When LaNiRhGe2 (P4/nmm, #129) is calculated with DFT-PBE, the formation enthalpy is -0.8 eV/atom.
When SnScSbS4 (I-4m2) is calculated with DFT-PBE (remark: doubtful: it includes the strain energy of another functional's geometry), the formation enthalpy is -0.8 eV/atom.